First-principles data

Task: estimate the r2SCAN result for Ge3 Se4 [C2/m] (remark: has imaginary modes).
Answer: min. phonon freq. (imag. as negative) -50 1/cm and ω_max 242 1/cm

Q: What does r2SCAN+U and HSE06 give for Ag1 Co1 F6 Rh1 [P312] (remark: signs depend on the cell's orientation)?
A: The piezoelectric strain constant d14 is 3.4 pC/N and the piezoelectric strain constant d22 is 2.0 pC/N.